Computed values

- LuNi (space group Pnma): r2SCAN+rVV10 binding energy per atom relative to free atoms 5.20 eV per atom
- Ir$_2$La (space group Fd-3m): r2SCAN meta-GGA binding energy per atom relative to free atoms 6.83 eV per atom
- Ba$_2$NiO$_6$W (space group Fm-3m): r2SCAN meta-GGA binding energy per atom relative to free atoms 5.98 eV per atom
- rhombohedral TiF3 (space group R-3c): r2SCAN meta-GGA binding energy per atom relative to free atoms 5.48 eV per atom; vs measured: cohesive energy 5.36 eV per atom (heats of formation)
- Ba4B11O20F (space group Cmc21): r2SCAN meta-GGA binding energy per atom relative to free atoms 6.58 eV per atom
- AsNaS$_2$ (space group P2$_1$/c): r2SCAN meta-GGA binding energy per atom relative to free atoms 3.18 eV per atom
- tetragonal PbTiO3 (space group P4mm): r2SCAN meta-GGA binding energy per atom relative to free atoms 5.73 eV per atom
- 3R-Cl$_2$Zr, geometry from r2SCAN plus rVV10 nonlocal correlation: AFQMC binding energy per atom relative to free atoms 4.91 eV per atom
- half-Heusler CoSbTi: r2SCAN meta-GGA binding energy per atom relative to free atoms 4.64 eV per atom
- AuIn2 (space group Fm-3m): r2SCAN meta-GGA binding energy per atom relative to free atoms 3.05 eV per atom
- CsCl-type GaRh: r2SCAN meta-GGA binding energy per atom relative to free atoms 4.85 eV per atom
- Na$_2$Te (space group Fm-3m): r2SCAN meta-GGA binding energy per atom relative to free atoms 2.61 eV per atom; vs measured: cohesive energy 2.52 eV per atom (heats of formation)
- MoNa$_2$O$_4$ (space group Fd-3m), at the r2SCAN geometry: RPA binding energy per atom relative to free atoms 4.75 eV per atom
- L21 InMnNi$_2$: r2SCAN+rVV10 binding energy per atom relative to free atoms 4.20 eV per atom
- rutile GeO2 (space group P42/mnm): r2SCAN+rVV10 binding energy per atom relative to free atoms 5.16 eV per atom; vs measured: cohesive energy 340.9 kcal/mol (rutile)
- PS$_4$Tl$_3$ (space group Pnma): r2SCAN meta-GGA binding energy per atom relative to free atoms 3.19 eV per atom
- BFe$_2$O$_{12}$P$_3$ (space group P6$_3$/m): r2SCAN meta-GGA binding energy per atom relative to free atoms 5.53 eV per atom
- GaPd$_2$ (space group Pnma), at the r2SCAN geometry: RPA binding energy per atom relative to free atoms 3.98 eV per atom
- scheelite F$_4$LiY: r2SCAN+rVV10 binding energy per atom relative to free atoms 5.68 eV per atom
- Hf$_3$Si$_2$ (space group P4/mbm), at the r2SCAN geometry: RPA binding energy per atom relative to free atoms 6.33 eV per atom
- alpha-SSn (space group Pnma), geometry from r2SCAN plus rVV10 nonlocal correlation: RPA binding energy per atom relative to free atoms 3.56 eV per atom; vs measured: cohesive energy 682 kJ/mol (heats of formation)
- B1 PbTe: r2SCAN meta-GGA binding energy per atom relative to free atoms 3.04 eV per atom; vs measured: cohesive energy 465 kJ/mol, or 2.41 eV per atom (heats of formation)
- tetragonal Si$_3$Ta$_5$: r2SCAN meta-GGA binding energy per atom relative to free atoms 7.35 eV per atom
- α-C$_2$Th (space group C2/c): r2SCAN meta-GGA binding energy per atom relative to free atoms 7.45 eV per atom; vs measured: cohesive energy 7.35 eV per atom (monoclinic, atomization energy from thermochemical data at 298 K)
- rock salt CTh (space group Fm-3m): r2SCAN meta-GGA binding energy per atom relative to free atoms 7.19 eV per atom; vs measured: cohesive energy 1435 kJ/mol (heats of formation)
- perovskite CoF$_3$K: r2SCAN meta-GGA binding energy per atom relative to free atoms 4.25 eV per atom
- Au$_2$Ti (space group I4/mmm): r2SCAN meta-GGA binding energy per atom relative to free atoms 4.33 eV per atom
- hexagonal perovskite Ba$_3$MgO$_9$Sb$_2$: r2SCAN meta-GGA binding energy per atom relative to free atoms 5.10 eV per atom
- BBi$_3$O$_9$Te (space group P6$_3$): r2SCAN meta-GGA binding energy per atom relative to free atoms 4.47 eV per atom
- rock salt CsF: r2SCAN+rVV10 binding energy per atom relative to free atoms 3.75 eV per atom; vs measured: cohesive energy 711 kJ/mol (heats of formation)
- OsAl2 (space group I4/mmm): r2SCAN meta-GGA binding energy per atom relative to free atoms 5.72 eV per atom
- orthorhombic HfO$_3$Pb (space group Pbam): r2SCAN+rVV10 binding energy per atom relative to free atoms 6.48 eV per atom